Simulation summary

Crystal	Space group	System	Method	Surface energy [J/m²]
CuPt-ordered InGaP2	R3m	(11-20) surface, ending in InGaP2 over InGaP2	r2SCAN	0.71